A (001)-oriented surface of LaPdIn2 (Cmcm, orthorhombic) (thickness t = 14.9 Å) was studied in DFT (PBEsol), where its surface formation energy equals 1.15 J/m^2.
A (0001)-oriented surface of Rh3Al4 (R-3m, rhombohedral) (thickness t = 20.2 Å) was studied in DFT (r2SCAN), where its surface formation energy equals 1.62 J/m^2.
The (110) surface of VP (I41md) (13.3 Å film) was studied in DFT (r2SCAN), where its surface formation energy equals 2.22 J/m^2.
A (10-10)-oriented surface of Ta10Ge7 (P-31m, trigonal) (thickness t = 13.4 Å) was studied in r2SCAN+rVV10+SOC (remark: doubtful: it includes the strain energy of another functional's geometry), where its surface formation energy equals 2.22 J/m^2.
Within DFT (PBEsol), a (001)-oriented surface of Mg2Au9 (C2/m, monoclinic) (thickness t = 18.7 Å) is found to have a surface formation energy of 1.28 J/m^2.
Within DFT (r2SCAN), a (001)-oriented surface of BaMg2Au (Cmcm, orthorhombic) (thickness t = 16.8 Å) is found to have a surface formation energy of 0.68 J/m^2.
Within hybrid DFT (HSE06), a (10-10)-oriented surface of La3IrPd2Sn3 (P-62m, hexagonal) (thickness t = 13.1 Å) (remark: doubtful: it includes the strain energy of another functional's geometry) is found to have a surface formation energy of 1.07 J/m^2.
A (10-10)-oriented surface of Y3PdIn2Al3 (P-62m, hexagonal) (thickness t = 12.3 Å) was studied in HISS (remark: doubtful: it includes the strain energy of another functional's geometry), where its surface formation energy equals 1.30 J/m^2.
Within PET-OMat-S (machine-learned potential), a (001)-oriented surface of Mn4CuS8 (F-43m, cubic) (thickness t = 4.6 Å) (remark: not the ground state) is found to have a surface formation energy of 0.37 J/m^2.
A (101)-oriented surface of IrAuSn4 (P4/mmm, tetragonal) (thickness t = 11.3 Å) was studied in HISS (remark: doubtful: it includes the strain energy of another functional's geometry), where its surface formation energy equals 0.61 J/m^2.
A (11-20)-oriented surface of Au2In2SnBi (R3m, rhombohedral) (thickness t = 4.6 Å) was studied in DFT (PBEsol), where its surface formation energy equals 0.60 J/m^2.
Within DFT (r2SCAN), a (110)-oriented surface of Ti2Mo2Rh (I4/mmm, tetragonal) (thickness t = 8.8 Å) is found to have a surface formation energy of 2.54 J/m^2.